Calculated properties

When Lu2Al3C3N in P63/mmc (temperature: 900, bands: hse06, carriers: electrons, doping: 19) is calculated with phonons at Γ and the response to a field (r2SCAN), the static dielectric constant used in AMSET is 74.8 and the effective PO phonon energy ħω_PO is 59 meV.
When Se2S in P21/c (temperature: 900, bands: hse06, carriers: electrons, doping: 19) is calculated with phonons at Γ and the response to a field (r2SCAN), the static dielectric constant used in AMSET is 6.2 and the effective PO phonon energy ħω_PO is 13 meV.
When rhombohedral bismuth telluride is calculated with phonons at Γ and the response to a field (r2SCAN+rVV10), the static dielectric constant used in AMSET is 73.5 and the effective PO phonon energy ħω_PO is 16 meV.
We ran phonons at Γ and the response to a field (r2SCAN+rVV10) on CaCo4Sn2Sb10 in P1 (temperature: 300, bands: hse06, carriers: electrons, doping: 19) and found that its static dielectric constant used in AMSET is 50.9 and its effective PO phonon energy ħω_PO is 18 meV.